Relaxed structures from a DFT study of La on Al's site in InAl3P4 (P-43m)

They can include metastable forms and reference structures, such as a clean host or a free molecule. Learned potentials proposed many of the starting structures, and made any amorphous part.

A periodic cell (Al17In6LaP24, charge +1, atomic moments summing to 0.5 μB), relaxed in r2SCAN with forces of up to 0.40 eV/Å left:
48
Lattice="-5.5794 -5.5794 5.5794 -5.5794 5.5794 5.5794 -5.5794 0 -11.1589" pbc="T T T"
P -9.728 -1.53 -7.007
P -7.216 1.285 -6.946
Al -8.34 -2.854 -5.602
In -5.577 -0.051 -5.599
Al -8.459 2.728 -5.578
P -9.61 -4.239 -4.2
P -7.034 -1.489 -4.129
P -9.75 1.399 -4.098
Al -5.592 -2.778 -2.752
Al -2.797 -0.037 -2.804
Al -8.228 0.096 -2.829
Al -11.175 2.768 -2.798
La -11.102 -2.415 -2.597
P -7.04 -4.159 -1.472
P -4.126 -1.464 -1.45
P -12.609 1.4 -1.504
P -6.954 1.515 -1.454
P -9.708 4.094 -1.485
P -9.244 -1.091 -1.056
In -5.58 -0.02 -0.004
Al -8.368 2.796 -0.027
Al -8.228 -2.859 0.112
In -11.198 0.075 0.091
P -9.698 -4.162 1.425
P -12.62 -1.523 1.396
P -4.143 1.428 1.446
P -7.042 4.112 1.434
P -6.983 -1.437 1.527
P -9.697 1.511 1.483
Al -11.126 -2.783 2.722
Al -5.605 -2.822 2.836
Al -13.926 -0.063 2.761
Al -2.868 -0.082 2.776
Al -8.369 0.019 2.782
Al -5.592 2.779 2.756
P -9.739 -1.438 4.042
P -7.07 -4.166 4.119
P -7.051 1.48 4.105
P -4.152 4.099 4.105
Al -8.488 -2.841 5.475
In -5.597 0.002 5.512
In -11.158 -0.033 5.559
Al -8.377 2.786 5.587
In -5.607 5.547 5.571
P -7.336 -1.299 6.786
P -9.776 1.488 7.007
P -7.048 4.102 7.041
Al -8.49 0.037 8.334

A periodic cell (Al17In6LaP24, charge +1, atomic moments summing to 0.5 μB), relaxed in r2SCAN with forces of up to 0.10 eV/Å left:
48
Lattice="-5.5794 -5.5794 5.5794 -5.5794 5.5794 5.5794 -5.5794 0 -11.1589" pbc="T T T"
P -7.471 0.99 -6.704
Al -8.38 -2.863 -5.59
In -5.512 -0.156 -5.545
Al -8.539 2.754 -5.515
P -9.65 -4.234 -4.172
P -7.048 -1.528 -4.115
P -9.8 1.393 -4.083
Al -2.799 -0.052 -2.834
Al -8.251 0.088 -2.849
Al -11.225 2.759 -2.786
La -11.309 -2.791 -2.348
P -4.129 -1.483 -1.484
P -12.651 1.403 -1.49
P -6.951 1.497 -1.49
P -9.688 4.066 -1.526
P -9.354 -1.197 -1.256
Al -8.246 -2.83 0.021
In -5.58 -0.034 -0.038
In -11.152 0.061 0.013
Al -8.347 2.769 -0.045
P -12.588 -1.535 1.35
P -9.686 -4.153 1.384
P -4.143 1.414 1.441
P -9.677 1.471 1.447
P -7.035 4.094 1.416
P -7.002 -1.459 1.472
Al -11.121 -2.8 2.712
Al -2.965 -0.189 2.73
Al -13.909 -0.072 2.714
Al -5.646 -2.868 2.789
Al -8.362 -0.01 2.768
Al -11.146 2.748 2.801
Al -5.602 2.754 2.757
P -9.712 -1.475 4.043
P -7.092 -4.188 4.107
P -4.22 -1.601 4.147
P -12.607 1.391 4.08
P -7.044 1.442 4.1
P -4.146 4.085 4.088
Al -8.443 -2.83 5.51
In -11.146 -0.055 5.539
In -5.621 -0.049 5.539
Al -8.389 2.755 5.551
In -5.606 5.542 5.556
P -7.221 -1.401 6.901
P -9.766 1.46 6.995
P -7.066 4.082 7.012
Al -8.455 0.008 8.306
